PtV26N27 [No. 187] | r²SCAN | ΔEf: -1.24 eV per atom
PaO(CO3)(OH) [No. 4] | r2SCAN+rVV10 | ΔEf: -2.33 eV per atom
ZrNb3In10 [No. 38] | r²SCAN | ΔEf: -0.19 eV per atom
Ba2Zr3Ir7Pt2Al5 [P4mm] | r²SCAN | ΔEf: -0.95 eV per atom
Sr4Ta2O9 [No. 165] | HSE | ΔEf: -3.06 eV per atom
HfW4N8 [No. 10] | r²SCAN | ΔEf: -0.76 eV per atom
Mo3P4 [No. 194] | r²SCAN | ΔEf: -0.52 eV per atom
La2Hf3O9 [No. 15] | r²SCAN | ΔEf: -3.79 eV per atom
Ca3TeO6 [No. 163] | r²SCAN | ΔEf: -2.59 eV per atom
CuAlSi2P4 [I-4] | r²SCAN | ΔEf: -0.41 eV per atom
Bi3TeS2 [No. 164] | r2SCAN+rVV10 | ΔEf: -0.29 eV per atom
Ti2BC [No. 12] | r²SCAN | ΔEf: -0.96 eV per atom
TaNi4Pb [No. 129] | r²SCAN | ΔEf: -0.19 eV per atom
Ba3BeO3(O2) [No. 28] | GGA-PBEsol | ΔEf: -2.39 eV per atom
CsSc9Hf5S24 [No. 10] | r2SCAN+rVV10 | ΔEf: -2.02 eV per atom
NbGa2Al [No. 119] | r2SCAN+rVV10 | ΔEf: -0.43 eV per atom
Mg7CdWO4(SO4)7 [No. 8] | r2SCAN0 | ΔEf: -2.13 eV per atom
RuO4 [No. 15] | r²SCAN | ΔEf: -0.68 eV per atom [measured: formation enthalpy = -0.497 eV/atom (monoclinic, 298 K)]
NiWO4 [No. 13] | r2SCAN+U+rVV10 | ΔEf: -1.95 eV per atom [measured: formation enthalpy = -1128.4 kJ/mol, or -1.9492 eV/atom (298 K)]
Sn4SbTe2 [No. 166] | r²SCAN | ΔEf: -0.13 eV per atom
Ca5Cd3O8 [R-3m] | r2SCAN+rVV10 | ΔEf: -2.56 eV per atom
BaSm2PdO5 [No. 127] | r²SCAN | ΔEf: -2.92 eV per atom
RuRhGe3 [P-4c2] | r²SCAN | ΔEf: -0.28 eV per atom
PtP4F12 [I-43m] | HSE06+D3 | ΔEf: -2.40 eV per atom